Simulation summary

Compound	Case	Method	Remark	Lattice thermal conductivity at 300 K for a defect concentration of 1 × 10¹⁷ cm⁻³ [W/m·K]	Lattice thermal conductivity κ_L (300 K, 1e18 defects/cm³) [W/m·K]	Lattice heat conductivity for 1 × 10¹⁹ defects per cubic centimeter at 300 K [W/m·K]	Lattice heat conductivity for 1 × 10²⁰ defects per cubic centimetre at 300 K [W/m·K]
4H-silicon carbide	point defect Ca_Si, 4H phase, silicon k position, q = -2, orientation-averaged, no scattering by free electrons or holes	PBEsol (partly with r2SCAN force constants) + T-matrix and Boltzmann transport	the same calculation in r2SCAN missed its lab check on dopants that give free carriers; the defect's scattering is probably a little low; from a small supercell, whose images affect the defect strongly	422	397	311	173